LDA gives the Ga2Te5 (100) surface (I4/m) (7.9 Å thick film) an ionization energy of 5.57 eV.

Experimentally, AlN (P63mc) has an ionisation energy of 9.5 eV (air-exposed epitaxial film, unchanged after sputter and anneal, synchrotron ARUPS). r2SCAN+D3(BJ) gives the layered hexagonal AlN (11-20) surface (6.6 Å thick film) an ionization energy of 5.04 eV.

GGA-PBE predicts that the ordered Sn0.5Ge0.5 (11-20) surface (R-3m) (H-terminated 8.5 Å slab) has an ionization energy of 4.38 eV.

r²SCAN gives the (010) surface of In3Al2P2As3 (Cm) (8.3 Å film) an ionization energy of 5.53 eV.

HSE06+D3(BJ)-ATM gives the NbO4Y (100) surface (P21) (5.1 Å thick film) an ionization energy of 7.82 eV.

r²SCAN gives the InN (11-20) surface (7.2 Å thick film) an ionization energy of 5.52 eV.

GGA-PBEsol gives a thin (100)-oriented layer of GaInO3 (slab thickness of about 13 Å, surface indexed in the ordered cell) an ionization energy of 6.74 eV.

revPBE gives a 2D sheet of Hf3S4Se2 an ionization energy of 5.74 eV.

GGA-PBE gives the 3C-CSi (110) surface (H-terminated 4.6 Å slab) an ionization energy of 5.24 eV.

WC gives the InTe (101) surface (I4/mcm) (8.1 Å thick film) an ionization energy of 4.16 eV.

rev-vdW-DF2 predicts that a 2D sheet of Ga5InTe6 (Cm) (number of layers: 1) has an ionization energy of 5.13 eV.

GGA-PBE predicts that the Cd2MgO3 (11-20) surface (P3m1) (3.5 Å thick film) has an ionization energy of 5.60 eV.

LDA predicts that the (100) surface of Cu2GaBSe4 (I-4) (10.8 Å film) has an ionization energy of 5.51 eV.

PBE+D3(BJ) predicts that the theta-Al2O3 (110) surface (8.6 Å thick film) has an ionization energy of 6.49 eV.

In experiments on SZn (phase not stated), the ionisation energy is 7.6 eV. GGA-PBE predicts that the 4H-SZn (10-10) surface (13.3 Å thick film) has an ionization energy of 5.83 eV.

In experiments on ClNa (Fm-3m), the ionisation energy is 8.54 eV (photoelectric threshold). MS2 gives the ClNa (110) surface (4.0 Å thick film) an ionization energy of 6.80 eV.

r2SCAN+D3(BJ)-ATM predicts that the O5Ta2 (010) surface (Cmmm) (13.0 Å thick film) has an ionization energy of 5.89 eV.

LDA gives the (11-20) surface of BeMgO2 (P3m1) (9.1 Å film) an ionization energy of 5.72 eV.

rev-vdW-DF2 predicts that a thin (001)-oriented layer of O2Si (~9 Å thick) has an ionization energy of 8.29 eV.

GGA-PBE predicts that the AlN3Sc2 (001) surface (I4/mmm) (19.6 Å thick film) has an ionization energy of 3.12 eV.

Experimentally, MgO (Fm-3m) has an ionisation energy of 6.7 eV (MIES). PBE0@PBE gives the MgO (110) surface (7.5 Å thick film) an ionization energy of 6.36 eV.

GGA-PBEsol gives Si substituting for C in a sheet of C (1 in 32) (remark: doubtful) an ionization energy of 4.50 eV.

GGA-PBE predicts that the ilmenite NaO3Sb (10-11) surface (R-3) (18.0 Å thick film) has an ionization energy of 6.30 eV.

GGA-PBEsol predicts that the ordered In0.8Al0.2P0.8Sb0.2 (010) surface (Cm) (6.3 Å thick film) has an ionization energy of 5.11 eV.